PbCdS<sub>2</sub> (I4/mcm), on the lattice of PbHgS2
functional: DFT (PBE)
directionally averaged hole effective mass (harmonic mean): 0.352 m0